Computed values

Mg3CdS4 [P-43m] / perturbation theory (r²SCAN) / optical dielectric constant (AMSET input): 4.1